Calculated properties

Hf6ZnSn2, (10-10)-oriented film, about 13 Å thick, orientation given in the ordered crystal's axes, with indium in place of the outermost tin | PBEsol | electron work function 4.04 eV
MnAsSe4, Ti replacing Mn (TiMn) in a sheet, 16.7% Ti-doped | r2SCAN | electron work function 5.59 eV
MgPdF4 (space group Cmmm), (010) surface, 6.7 Å film | PBEsol | electron work function 6.92 eV
V5Mo2, (100) film, about 9 Å thick ({332} on the underlying cubic axes), with Cr for the outermost V | PBEsol | electron work function 4.16 eV
BaMg2AgSi (100) surface (space group I4mm), film thickness 6.8 Å | r2SCAN | electron work function 3.43 eV
Rh4Ni5 (100) surface (space group I4/mmm), film thickness 15.5 Å | r²SCAN+rVV10 | electron work function 4.39 eV
CaPt4Ge2 (001) surface (space group P4_2/mnm), film thickness 3.9 Å | r2SCAN | electron work function 4.16 eV
CaPtGa2 (space group Cmcm), (001) surface, 10.4 Å film | HSE06 | electron work function 4.04 eV
CaY2Te3, (010)-oriented film, about 9 Å thick, with magnesium in place of the outermost calcium | PBEsol | electron work function 3.04 eV
VMoN2 (11-20) surface (space group P-6m2), film thickness 7.0 Å | HSE12s | electron work function 4.71 eV
BaBi3 (111) surface (space group Pm-3m), film thickness 11.7 Å | r²SCAN+rVV10 | electron work function 3.20 eV
YCoAl2, (001)-oriented film, thickness ≈ 14 Å | HSE06 | electron work function 3.98 eV